We ran r2SCAN on TaW7 (Im-3m) and found that its states at Fermi level with spin-orbit coupling is 0.33 per eV per atom and its cohesive energy with spin-orbit coupling is 7.65 eV/atom.
We ran r2SCAN+U on Rb4YNp3O12 (I4/mmm) and found that its energy of formation is -2.93 eV per atom.